First-principles data

formula, symmetry, case, method, remark, result
2H-moly disulfide, -, "(W_Mo–N_S) defect complex, 2H polytype, at the measured lattice, charge -1, atom: W with 1 N at 2.01 Å and 5 S at 2.41 to 2.42 Å, part of the defect", PBEsol ΔSCF on r2SCAN geometries, "such values missed their lab check, which had only other elements", W 4f core-level shift with respect to W_Mo in the 0 charge state -0.40 eV
monoclinic hafnium(IV) oxide, -, "(W_Hf–C_O) defect complex, charge +2, on the O site with 3 Hf at 2.04 to 2.14 Å, atom: W with 1 C at 1.88 Å and 6 O at 1.99 to 2.14 Å, part of the defect", r2SCAN ΔSCF, "such values missed their lab check, which had only other elements", W 4f core-level shift with respect to W_Hf in the +2 charge state -2.08 eV; initial-state W 4f binding-energy shift with respect to the W_Hf defect with charge +2 -2.04 eV; core-hole screening contribution to the W 4f binding-energy shift with respect to substitutional W_Hf with charge +2 -0.04 eV
2H-WSe2, P63/mmc, "Nb on W's site next to a vacancy of Se, 2H polytype, at the measured lattice, charge -1, atom: W with 5 Se at 2.50 to 2.54 Å and 1 Nb at 3.11 Å, 2.5 Å from the defect", HSE06 ΔSCF on r2SCAN geometries, "such values missed their lab check, which had only other elements", ΔE_B(W 4f) relative to the perfect crystal -0.53 eV
non-crystalline HfO2 on top of a single WSe2 monolayer, -, W atom (bonded to 1 H at 1.69 Å and 5 Se at 2.51 to 2.54 Å; bonded to the added H; 3.1 Å into the monolayer WSe2 from the other interface) at a Se vacancy with added 2 H (charge 0; 2.0 Å into the monolayer WSe2 from the interface) in a stack, PBEsol ΔSCF on HSE06+D3(BJ) geometries, atoms' shifts narrowly missed their lab check; one small model of the interface, W 4f core-level shift from the average line within undefected single-layer WSe2 -0.29 eV; initial-state part of the W 4f shift (relative to the mean line inside the monolayer WSe2 without the defect) -0.33 eV; final-state (screening) part of the W 4f shift (relative to the mean line inside the monolayer WSe2 without the defect) 0.04 eV
monoclinic HfO2(010) between W(110) electrodes with 5.6 more O per nm², -, "W atom (bonded to 1 H at 1.90 Å, 1 O at 2.30 Å and 7 W at 2.63 to 3.12 Å; bonded to the added H; in the electrode's outer plane) at interstitial H (1.3 Å outside the electrode's outer plane) in a stack", LAK ΔSCF on r2SCAN geometries, atoms' shifts narrowly missed their lab check; one small model of the interface, W 4f CLS vs. the same atom with the defect absent 0.15 eV